{"compound": "AgAu4Sb", "space_group": "Cmmm", "method": "r²SCAN", "volume [Å³/atom]": 19}
{"compound": "LiBa4Pa3S12", "space_group": "Im-3m", "method": "r2SCAN+rVV10", "volume [Å³/atom]": 28}
{"compound": "LaCoAl", "space_group": "Pbcm", "method": "r²SCAN", "volume [Å³/atom]": 20}
{"compound": "C3H16F7N", "space_group": "P63", "method": "r2SCAN+rVV10", "volume [Å³/atom]": 8}